DFT results

Calculations on CaMgC4 [Cmmm] with HSE06+BSE yield a binding energy E_bind of the lowest momentum-direct exciton of 0.570 eV and an index of refraction n at a wavelength of 589 nm accounting for electron-hole attraction of 2.047.

With HSE06+BSE, we obtain for BaMg2As2O8 [R-3, no. 148] (external pressure of 1.5 GPa) a binding energy E_bind of the lowest momentum-direct exciton of 0.856 eV and an index of refraction n at a wavelength of 589 nm accounting for electron-hole attraction of 1.831.

Calculations on BaHfSb2O8 [P-3m1, no. 164] with HSE06+BSE yield a binding energy E_bind of the lowest momentum-direct exciton of 1.244 eV, an energy of the first bright exciton of 3.125 eV and an index of refraction n at a wavelength of 589 nm accounting for electron-hole attraction of 1.926.

With HSE06+BSE, we obtain for LaTaO4 [P4/nbm] (remark: doubtful) a binding energy E_bind of the lowest momentum-direct exciton of 0.982 eV and an index of refraction n at a wavelength of 589 nm accounting for electron-hole attraction of 2.149.